Simulation summary

| crystal | space group | system | theory | result |
|---|---|---|---|---|
| ZrYSb | I4/mmm | - | DFT-HSE06 | N(E) within ~0.4 eV of EF 0.781 states/eV per atom |
| Sr3AsBr3 | Pm-3m | on the lattice of Sr3SbBr3 | DFT-HSE06 | mean nearest-neighbour distance 3.220 angstrom; avg. NN distance at the As site (6 neighbors) 3.220 angstrom |
| Al5Cu4Rh | P4/m | - | DFT-PBEsol | B0 148 GPa |
| LiMoTa2 | P4/mmm | - | DFT (LDA) | E_f 0.21 eV atom⁻¹ |